- WO3 (P21/c), Er on W's site: HSE (remark: this charge state isn't settled) nearest-neighbor Er-O distance (charge state +1) 2.11 Å, erbium displacement from the lattice site in the +1 charge state 0.20 Å, nearest-neighbor Er-O distance (charge state 0) 2.11 Å, erbium displacement from the lattice site in the 0 charge state 0.44 Å, nearest-neighbor Er-O distance (charge state -3) 2.11 Å, erbium displacement from the lattice site in the -3 charge state 0.08 Å